Simulation summary

Within r²SCAN, Ga2ReN3 in P6_3/mmc is found to have a calculated density of 8.17 g/cc, an energy relative to the most stable decomposition products of 347 meV/atom, an atomisation energy per atom of 4.71 eV per atom and a Fermi-level density of states of 0.31 per eV per atom.
Within r²SCAN, TaMoCrC in P4/nmm is found to have a calculated density of 10.88 g/cc, an energy relative to the most stable decomposition products of 47 meV/atom, an atomisation energy per atom of 6.48 eV per atom and a Fermi-level density of states of 0.16 per eV per atom.
Within r²SCAN, PdHf2O6 in P2_1/c is found to have a calculated density of 9.09 g/cc, an energy relative to the most stable decomposition products of 42 meV/atom and an atomisation energy per atom of 6.41 eV per atom.
Within r2SCAN+rVV10, NiS (nickel sulphide) in Pmma is found to have a calculated density of 4.50 g/cc, an atomisation energy per atom of 4.27 eV per atom and a Fermi-level density of states of 0.369 per eV per atom. In the lab, NiS (phase not stated) shows a density of 5.5 g/cm³ (298 K, hexagonal) and a cohesive energy of 797 kJ/mol, or 4.13 eV per atom (heats of formation).